{"formula": "dissociation of adsorbed Ru(cyclo[CH₂CHCHCHCHCH])(CO)₃ into Ru(CO)₃* and cyclo[CH₂CHCHCHCHCH]* on Ru(10-11)", "xc": "rev-vdW-DF2", "remark": "this method puts whole depositions too far uphill; a ligand is bound by another atom than usual", "reaction energy for separately adsorbed reactants and products [eV]": -0.54}